crystal, space group, functional, result
C5H6N2O2, "Ibam, #72", r²SCAN+rVV10, energy above hull 155 meV/atom; cohesive energy 4.90 eV/atom; density 1.63 g/cm³
Fe3Ir, "Immm, #71", r2SCAN, unscreened plasma energy of free electrons 5.32 eV; least unscreened plasma energy over polarisations 5.05 eV; lowest plasmon 15.40 eV; plasmonic quality −ε1/ε2 at 633 nm 0.06; sunlight absorbed by an opaque piece 39 %; daylight through a 10 nm film 22 %